Simulation summary

a single Mo adatom at an A step (with a square microfacet) of Ir(111) by PBEsol (remark: the same calculation in r2SCAN+rVV10 missed its lab check on metal adatoms) → adsorption energy at the step foot, relative to the free atom (negative = bound) -7.492 eV
Cu/Cu(111), single adatom at an A-type step with alternating Cu and W edge atoms by r2SCAN+rVV10 (remark: this method missed its lab check on metal adatoms; the slab's magnetism may be an artefact; the added element's arrangement is assumed) → adsorption energy at the step foot, relative to the free atom (negative = bound) -4.106 eV
single Ru adatom at a close-packed step on the Rh(100) surface by RPBE (remark: the same calculation in r2SCAN+rVV10 missed its lab check on metal adatoms; functionals disagree on its spin) → adsorption energy at the step foot, relative to the free atom (negative = bound) -5.139 eV